## Pd$_{5}$GaAs (P4/mmm)
DFT-r2SCAN results
mean net atomic charge of Pd from Bader analysis: -0.17 e
mean net atomic charge of Ga from Bader analysis: 0.69 e
mean net atomic charge of As from Bader analysis: 0.15 e

## TiWIr6 (P4/mmm)
DFT-r2SCAN results
mean net atomic charge of Ti from Bader analysis: 1.65 e
mean net atomic charge of W from Bader analysis: 1.38 e
mean net atomic charge of Ir from Bader analysis: -0.50 e